When Li2CaBr4 (C2/m) is calculated with HSE06 hybrid DFT, the calculated energy band gap is 5.94 eV.